Simulation summary

Ga5As4Sb [R3m], (11-20) surface, 8.1 Å film
functional: r²SCAN
remark: doubtful: it includes the strain energy of another functional's geometry
specific surface energy: 0.62 J m⁻²

hexagonal AlZr2N [P63/mmc], (10-10) slab, film thickness 14.0 Å
functional: PBEsol
specific surface energy: 2.40 J m⁻²